Calculated properties

DFT-r2SCAN predicts that Ta3Ir2PdGaAl2 (space group Amm2) has a mass density of 13.67 g/cm^3, a mean nearest-neighbor separation of 2.663 Å, a unit-cell parameter a of 2.910 Å, a lattice constant b of 12.92 Å, a c lattice constant of 7.479 Å and a mean Ta-site bond distance (CN = 13) of 2.862 Å.
DFT (LDA) gives ordered Al0.5Ga0.5 (space group R-3m) (-1.5% biaxial strain parallel to (0001)) (remark: doubtful: the k-mesh, or the interpolation on it, may be too coarse) a V/N of 16 Å³ per atom.
DFT-r2SCAN predicts that Cu2NbVO6 (space group R3) (-4.5% uniaxial strain along [0001]) has a theoretical Eg^dir of 0.830 eV.
DFT-r2SCAN predicts that NaCa3Ta4N8 (space group R-3m) (uniaxial [11-20] strain of -0.75%) has a V/N of 12 Å³ per atom.
DFT-HSE06 gives Li3TaO4 (space group Pmn21) (at 2.5 GPa) a maximum first-shell Ta–neighbour separation r_max of 2.020 Å and a change in cell volume of -9.295 %.
PET-MAD-S 1.6+D3(BJ) (machine-learned potential) predicts that Ag4CdHgSn2S4Se4 (space group P1) (at 2 GPa) has a V/N of 25 Å³ per atom.
DFT (LDA) predicts that Mg2Mn2S3Se (space group C2/m) (remark: doubtful: it includes the strain energy of another functional's geometry) has a ΔHf of -1.0 eV atom⁻¹.
DFT-PBEsol predicts that MnPtRh2 (space group P4/mmm) (at 2.5 GPa) has a V/N of 13 Å³ per atom.